{"formula": "intermetallic MgLaAgIn (110)", "sg": "F-43m", "case": "12.9 Å film", "xc": "r²SCAN+SOC", "work function [eV]": 3.49}
{"formula": "CsVSe3", "sg": "C2221", "case": "(110) surface, 12.9 Å film", "xc": "DFT-PBEsol", "work function [eV]": 3.74}
{"formula": "Ta2CN (11-20)", "sg": "P-6m2", "case": "8.9 Å film", "xc": "DFT-r2SCAN", "work function [eV]": 4.51}
{"formula": "intermetallic ZrPd2Al5", "case": "(100)-oriented film, about 10 Å thick (on the ordered crystal's own axes)", "xc": "DFT-PBEsol", "work function [eV]": 4.51}
{"formula": "intermetallic Hf2PdCu2 (100)", "sg": "P4/mbm", "case": "13.6 Å film", "xc": "DFT (LDA)", "work function [eV]": 4.02}
{"formula": "Pt4AuCu", "sg": "P4/mmm", "case": "(110) surface, 7.8 Å film", "xc": "DFT-HSE06", "work function [eV]": 5.53}
{"formula": "aluminum silicide (Al12Si)", "sg": "Im-3", "case": "(001) surface plane, 7.6 Å film", "xc": "r²SCAN+D3(BJ)", "work function [eV]": 4.11}
{"formula": "yttrium cobalt silicide (YCo2Si2)", "sg": "I4/mmm", "case": "(100) surface plane, 5.7 Å film", "xc": "DFT-r2SCAN", "work function [eV]": 4.16}
{"formula": "intermetallic Ti3TaSn2 (10-10)", "sg": "P-3m1", "case": "16.1 Å film", "xc": "DFT-PBEsol", "work function [eV]": 4.21}
{"formula": "intermetallic BaPdSn (001)", "sg": "P213", "case": "3.5 Å film", "xc": "DFT-r2SCAN", "work function [eV]": 3.53}
{"formula": "intermetallic Ba8Ca (101)", "sg": "I4/mmm", "case": "11.2 Å film", "xc": "DFT-r2SCAN", "work function [eV]": 2.20}
{"formula": "Nb4Ta2CN5 (100)", "sg": "C2/m", "case": "16.9 Å film", "xc": "DFT-HSE06", "work function [eV]": 3.64}